{"compound": "ZrC", "space_group": "Fm-3m", "system": "dissolved Zn, Δμ_i ≤ 0 and vacancy E_f ≥ 0 as the only bounds on the rich limits, no limits from other compounds", "method": "RPBE on r²SCAN geometries", "remark": "the same calculation in r2SCAN missed its lab check; this route is in doubt", "Zr-rich equilibrium activation enthalpy of diffusion via V_Zr, with its most stable site as the zero of energy [eV]": 10.72, "equilibrium activation energy for diffusion by the Zr vacancy mechanism, relative to its most stable site (C-rich limit) [eV]": 8.09}